First-principles data

Within DD-PBE0, one N atom replacing one O atom in a-InGaZnO4 (oxygen position formerly bound to gallium (1.84 Å), zinc (1.96 Å) and indium (2.19 Å)) (remark: a learned potential made the glass; not checked against measurements, and a related check on crystals missed; a single hole may be bound too weakly; one site in one model; includes a lasting rearrangement of the glass) is found to have an effective correlation energy U of 0.88 eV.